* GeGa2Te4 (I-4m2, No. 119): PET-MAD-S 1.6 (machine-learned potential) (remark: without LO-TO splitting) highest zone-center phonon 203 cm⁻¹